SevenNet-l3i5+D3(BJ) (machine-learned potential) gives AlBi2GaO6 in R3 a polycrystalline transverse sound velocity of 2.788 km s⁻¹ and a Θ_D (elastic) of 409.3 K.